Simulation summary

With GGA-PBEsol, we obtain for cubic Co7Ge6Hf4 (Im-3m, No. 229) a density of electronic states g(E) within roughly 0.4 eV on either side of the Fermi level of 0.448 states/eV per atom. With PW91, we obtain for tetragonal BiNO2Sr (I4/mcm, No. 140) (remark: doubtful) a density of electronic states g(E) within roughly 0.4 eV on either side of the Fermi level of 0.339 states/eV per atom. With GGA-PBE, we obtain for trigonal Co9Ta2Ti (P-3m1, No. 164) (+2.4% strain along the [0001] axis, no transverse cell relaxation) a density of electronic states g(E) within roughly 0.4 eV on either side of the Fermi level of 1.246 states/eV per atom and a tension-positive uniaxial stress of 10.15 GPa. With LDA (VWN), we obtain for trigonal Hf3MoS8 (P-3m1, No. 164) a density of electronic states g(E) within roughly 0.4 eV on either side of the Fermi level of 0.257 states/eV per atom. Calculations on monoclinic Fe5Ni4Pt3 (Pm, No. 6) with r²SCAN yield a density of electronic states g(E) within roughly 0.4 eV on either side of the Fermi level of 0.682 states/eV per atom, a spin polarisation of the electronic states near the Fermi level of -57.03 % and a maximum local spin moment of 3.177 μB. Calculations on trigonal ordered Ta0.5Nb0.5N (P321, No. 150) with GGA-PBEsol yield a density of electronic states g(E) within roughly 0.4 eV on either side of the Fermi level of 0.122 states/eV per atom. Calculations on rhombohedral CaFe4O8Zn (R3m, No. 160) (-4.5% strain along the [1-100] axis, no transverse cell relaxation) with GGA-PBE (remark: doubtful: the cells may differ in a second way, such as a distortion that only some of them made, so their differences needn't come from the stated change) yield a density of electronic states g(E) within roughly 0.4 eV on either side of the Fermi level of 0.489 states/eV per atom, a spin polarisation of the electronic states near the Fermi level of -22.24 %, a maximum local spin moment of 3.567 μB, an E(ε) − E(0) of 15.16 meV atom⁻¹ and a tension-positive uniaxial stress of -8.695 GPa. With GFN1-xTB (tight binding), we obtain for orthorhombic Nb2Se8SnW (Imm2, No. 44) (remark: doubtful: it relaxed to a cell whose proportions differ from the given one's by over 8%) a density of electronic states g(E) within roughly 0.4 eV on either side of the Fermi level of 0.749 states/eV per atom.